First-principles data

ordered Ba0.75Ca0.25, (110)-oriented film, thickness ~14 Å, Sr replacing the outermost Ba atoms
functional: HSE06 hybrid DFT
remark: doubtful: this k-mesh is coarse for a metal
E_vac − E_F: 2.4 eV

Y2Sc3InN6 in Pm, neutral In-on-Sc antisite (site 2 of 3), 24-atom cell, from the pure elements
functional: HSE06 hybrid DFT
remark: doubtful: it includes the strain energy of another functional's geometry
ΔE_f: 4.6 eV

trigonal Fe9Pd2Pt in P-3m1, no. 164
functional: r2SCAN meta-GGA
DOS near E_F (about ±0.4 eV): 0.872 states/eV per atom
electron spin polarization in an energy window around E_F: -69.64 %
maximum spin magnetic moment on a single atom: 2.954 μ_B

monoclinic ordered In0.5Al0.5P0.25Sb0.75 in Cm, no. 8
functional: GGA-PBEsol
incompressibility: 53 GPa

rhombohedral In4O9PZn4 in R3m, no. 160, intermediate defect pair
functional: GGA-PBEsol
total magnetic moment per cell: 1.964 μ_B
maximum spin magnetic moment on a single atom: 0.342 μ_B

monoclinic Pd8PtZn2 in C2/m, no. 12, (100) facet, 20.1 Å slab
functional: r2SCAN meta-GGA
avg. NN distance r_NN: 2.698 Å
vertical distance between the film's topmost and bottommost nuclei: 19.45 Å
smallest interatomic separation: 2.633 Å

MgCd2Se3 in P1, Bi substituting for Se (site 1 of 6), 1 in 12
functional: r2SCAN meta-GGA
substitutional energy: 3.3 eV

orthorhombic C5Hf3NbV in Imm2, no. 44, (010) facet, 9.0 Å slab
functional: HSE06 hybrid DFT
E_vac − E_F: 3.8 eV

rhombohedral Ag2Br6Ru in R-3, no. 148, 2D sheet, number of layers: 1
functional: rVV10+SOC
remark: doubtful: the k-mesh, or the interpolation on it, may be too coarse
maximum on-site orbital magnetic moment (absolute value): 0.316 μ_B

orthorhombic AsRu6Ti5 in Immm, no. 71, (001) facet, 12.9 Å slab
functional: HSE06 hybrid DFT
DOS near E_F (about ±0.2 eV): 0.428 states/eV per atom

tetragonal CaSbSc in P4/nmm, no. 129, neutral Xe interstitial, periodic cell with 24 atoms
functional: r2SCAN meta-GGA
largest host-atom relaxation distance: 0.302 Å

monoclinic BiBrMnS2 in C2/m, no. 12, (100) facet, 18.7 Å slab
functional: GGA-PBEsol
remark: not the ground state
maximum spin magnetic moment on a single atom: 4.320 μ_B

InGaAlAsSb2 in P1
functional: TASK
energy at which optical absorption first reaches 10 per micrometre: 2.239 eV
reflectance (589 nm): 34.10 %
589 nm refractive index: 3.783
extinction coefficient κ (λ = 589 nm): 0.292
193 nm refractive index: 1.312
extinction coefficient κ (λ = 193 nm): 2.567

hexagonal As2IrSc6 in P-62m, no. 189, (10-10) facet, 19.0 Å slab
functional: HSE12s
computed bandgap: 0.0 eV

Li4Ga4S4Te3Se in P1
functional: PET-OMat-S (machine-learned potential)
ΔE_f: -0.8 eV/atom

tetragonal Au3InSb2 in I4/mmm, no. 139, (100) facet, 5.9 Å slab
functional: HSE06 hybrid DFT
E_vac − E_F: 4.5 eV